formula & space group & functional & remark & static relative permittivity \\
\hline
ZnCdSSe & Cm & DFT-PBEsol & doubtful & 10.0 \\
K5AuIBr3 & Cm & DFT-PBEsol & - & 5.7 \\
CdZn$_3$Se$_4$ & Pm & DFT-PBEsol & doubtful & 10.4 \\
BeZnSe$_2$ & I$\bar{4}$2d & r2SCAN+D4 & - & 8.6 \\